First-principles data

formula & space group & system & theory & net unpaired spin inside the atomic Voronoi polyhedron [electrons] \\
\hline
4H-silicon carbide & P6$_{3}$mc & fluorine-on-carbon substitution next to a phosphorus-on-carbon substitution, 4H polytype, charge +1, spin 1/2, on the quasi-cubic site of C and the quasi-cubic site of C, about C1 symmetry, nucleus: Si with 4 C at 1.87 to 1.90 Å, 2.98 Å from the atom with the most spin & r2SCAN on HSE06 geometries & 0.015 \\